Calculated properties

compound; symmetry; system; theory; result
monoclinic FeY₂S₅; P2₁, monoclinic; -; r2SCAN+rVV10; mean atomic volume 19.0 Å3/atom
orthorhombic SnCdSb₂; Pmma, orthorhombic; -; r2SCAN+rVV10; "volumetric mass density 5.70 g/cm³; decomposition energy (negative if stable) 50 meV per atom; crystal binding energy relative to isolated atoms 2.60 eV atom⁻¹; density of states at the Fermi level 0.16 per eV per atom"
trigonal Mn₇SrO₈; P3m1, trigonal; -; r2SCAN+U; "shear modulus G 22 GPa; elastic modulus 62 GPa"
monoclinic V₆Sr₅O₁₈; C2/m, monoclinic; double counting: following, bands: pbesol, kelvin: 600; PBEsol+DMFT at 600 K; magnetic-ion PDOS normalized to the total DOS at the poorer DMFT gap edge (0 when the gap is absent or determined by a wide band) 0.00 %
FeTiO3F; Cc; -; r2SCAN+U; "site magnetic moment (max.) 3.91 Bohr magnetons; saturation magnetic polarisation J_s 0.00 T; E(lowest non-FM order) − E(FM) -81 meV per magnetic atom"
trigonal Th₂COSe; P3m1, trigonal; -; r²SCAN; ΔE_f -2.19 eV atom⁻¹
orthorhombic Ta₂OsThO₃; Cmme, orthorhombic; -; r²SCAN; magnetic moment 0.00 Bohr magnetons per atom
monoclinic Mn₃GeP₄; Cm, monoclinic; -; r²SCAN; bulk elastic modulus 66 GPa
monoclinic SnCoO₄; P2/m, monoclinic; -; r2SCAN+U+rVV10; calculated E_g 1.30 eV
T2-Al₂MgC₂; -; -; r2SCAN+rVV10; ΔE_f -0.20 eV atom⁻¹
monoclinic Sn₂NiO₅; P2₁/c, monoclinic; -; r2SCAN+U+rVV10; magnetic moment 0.00 Bohr magnetons per atom
rhombohedral TiCuS₂; R3m, rhombohedral; -; r2SCAN+rVV10; "volumetric mass density 4.51 g/cm³; decomposition energy (negative if stable) 74 meV per atom; crystal binding energy relative to isolated atoms 4.93 eV atom⁻¹; density of states at the Fermi level 0.51 per eV per atom"
Y4MnN5; C2/m; -; r²SCAN; "volumetric mass density 5.92 g/cm³; decomposition energy (negative if stable) 5 meV per atom; crystal binding energy relative to isolated atoms 6.05 eV atom⁻¹"
Nb2Mn3Sn; P63/mmc; -; GGA-PBEsol; "site magnetic moment (max.) 1.33 Bohr magnetons; saturation magnetic polarisation J_s 0.00 T; spin polarization ratio at the Fermi energy (absolute value) 0.00 %; E(lowest non-FM order) − E(FM) -4 meV per magnetic atom"
Ca3LaGaSb4; P-1; -; r²SCAN; ΔE_f -1.09 eV atom⁻¹
trigonal Hg₄Po₃Te; P3₁21, trigonal; -; r2SCAN+rVV10; magnetic moment 0.00 Bohr magnetons per atom
Sr2Fe3O6Te; I4/mmm; -; HSE; "site magnetic moment (max.) 3.70 Bohr magnetons; saturation magnetic polarisation J_s 0.00 T; E(lowest non-FM order) − E(FM) -336 meV per magnetic atom"
orthorhombic HfNi₂BaO₆; Pmma, orthorhombic; -; r2SCAN+U; "volumetric mass density 7.24 g/cm³; decomposition energy (negative if stable) 88 meV per atom; density of states at the Fermi level 0.19 per eV per atom"
monoclinic WRuO₄N; C2/c, monoclinic; -; r2SCAN+rVV10; "site magnetic moment (max.) 0.29 Bohr magnetons; saturation magnetic polarisation J_s 0.00 T; spin polarization ratio at the Fermi energy (absolute value) 0.00 %; E(lowest non-FM order) − E(FM) -12 meV per magnetic atom"
cubic Ni₃CoMn₄As₄; P4̄3m, cubic; -; r²SCAN; mean atomic volume 14.6 Å3/atom
columbite-type zinc metavanadate; -; -; r2SCAN+rVV10; magnetic moment 0.00 Bohr magnetons per atom
monoclinic NiCo₄(1 0 3̄); P2₁/m, monoclinic; -; r²SCAN; specific surface energy 2.41 J/m²
Bi2VO4; P21/c; -; r2SCAN+U+rVV10; mean atomic volume 15.7 Å3/atom
tetragonal Ir₂BaSi₂; I4/mmm, tetragonal; -; r²SCAN; bulk elastic modulus 84 GPa